First-principles data

perovskite SrTiO3 with 1 Zr for Ti in 4 formula units, (111) film at -2% biaxial strain, space group P1, pseudocubic axes a ≤ b ≤ c, single domain at 0 K and fixed strain / DFT-LDA (remark: the same calculation in r2SCAN+rVV10 missed its lab check; for one orientation of the dopants; the cell is polar, so this may be a frozen ferroelectric's response; omits the quantum motion that keeps real SrTiO3 non-polar) / lowest principal static permittivity: 74.2 / middle principal static permittivity: 148 / highest principal static permittivity: 268
SrHfO<sub>3</sub> (perovskite, 8 f.u. cell, 1 Ta in place of Hf, 1 N in place of O), lowest-energy configuration found, zero stress, space group P1, pseudocubic axes a ≤ b ≤ c, single-domain response at 0 K and constant strain / DFT (PBEsol) (remark: the same calculation in r2SCAN+rVV10 missed its lab check; the cell is polar, so this may be a frozen ferroelectric's response) / lowest principal static permittivity: 29.9 / middle principal static permittivity: 33.7 / highest principal static permittivity: 37.2
perovskite (SrTiO<sub>3</sub>)_4 cell with 1 H inserted interstitially and Ga occupying 1 of the Ti positions, stress-free Pm cell, most stable ordering found, pseudocubic frame with a ≤ b ≤ c, single-domain state at 0 K, strain held fixed / r2SCAN+rVV10 with PBEsol's Born charges and ε∞ (remark: this method missed its lab check; functionals disagree over twofold along one direction; the cell is polar, so this may be a frozen ferroelectric's response; omits the quantum motion that keeps real SrTiO3 non-polar) / lowest principal static permittivity: 59.5 / middle principal static permittivity: 79.3 / highest principal static permittivity: 208
perovskite SrTiO3 with 1 Ga for Ti and 1 interstitial H in 8 formula units, lowest arrangement found, stress-free, space group P1, pseudocubic axes a ≤ b ≤ c, single domain at 0 K and fixed strain / DFT (PBEsol) (remark: the same calculation in r2SCAN+rVV10 missed its lab check; a very soft mode makes the permittivity uncertain along one axis; functionals disagree over twofold along one direction; functionals disagree on whether it's polar; the cell is polar, so this may be a frozen ferroelectric's response; omits the quantum motion that keeps real SrTiO3 non-polar) / lowest principal static permittivity: 93.8 / middle principal static permittivity: 124 / highest principal static permittivity: 342
perovskite SrTiO<sub>3</sub> supercell of 8 formula units with 2 Ti replaced by Al and 1 O removed, lowest arrangement found, stress-free, space group Amm2, pseudocubic axes a ≤ b ≤ c, single domain at 0 K and fixed strain / DFT-LDA (remark: the same calculation in r2SCAN+rVV10 missed its lab check; functionals disagree over twofold along one direction; the cell is polar, so this may be a frozen ferroelectric's response; omits the quantum motion that keeps real SrTiO3 non-polar) / lowest principal static permittivity: 68.2 / middle principal static permittivity: 79.6 / highest principal static permittivity: 239
TiO<sub>2</sub> (rutile phase, 8-f.u. supercell, 1 Ti replaced with Ge), coherent (001) film at 0% biaxial strain, one C2/m domain, ideal rutile axes chosen so that a ≤ b, 0 K, strain held constant / DFT-LDA (remark: the same calculation in r2SCAN+rVV10 missed its lab check; undoped rutile TiO2 comes out much too soft) / lowest principal static permittivity: 123 / middle principal static permittivity: 131 / highest principal static permittivity: 152
tungsten-doped, titanium-deficient rutile TiO<sub>2</sub> (2 W_Ti and 1 Ti vacancy per 8-formula-unit supercell), lowest arrangement found, stress-free, space group C2/m, the ideal rutile cell's axes a ≤ b, single domain at 0 K and fixed strain / DFT (PBEsol) (remark: the same calculation in r2SCAN+rVV10 missed its lab check; undoped rutile TiO2 comes out much too soft) / lowest principal static permittivity: 46.6 / middle principal static permittivity: 98.2 / highest principal static permittivity: 98.8
anatase TiO2 with 1 Pb for Ti and 2 Ta for Ti in 8 formula units, lowest arrangement found, stress-free, space group P2, the ideal anatase cell's axes a ≤ b, single domain at 0 K and fixed strain / r2SCAN+rVV10 with PBEsol's Born charges and ε∞ (remark: this method missed its lab check; functionals disagree on how polar it is) / lowest principal static permittivity: 22.6 / middle principal static permittivity: 36.8 / highest principal static permittivity: 45.1